DFT results

the gas-phase protolysis AlH(CH3)2 + CH3SH → AlH(CH3S)(CH3) + CH4
functional: ωB97M-V//ωB97X-D3(BJ)
Eckart tunneling coefficient of the highest-lying transition state at 100 °C: 2.4
Eckart tunneling coefficient of the highest-lying transition state at 200 °C: 1.7
Eckart tunneling coefficient of the highest-lying transition state at 300 °C: 1.5
Eckart tunneling coefficient of the highest-lying transition state at 400 °C: 1.3

ZrSSe/SnSe2 heterobilayer (ZrSSe on top, ordered S-Zr-Se from the bottom) at the midpoint between the AbC AbC and AbC BcA stackings, sites lettered from the bottom, anions in capitals, strained to a common lattice
functional: rev-vdW-DF2
remark: not checked against measurements
electrostatic potential of the top vacuum region relative to the bottom one: -62.7 mV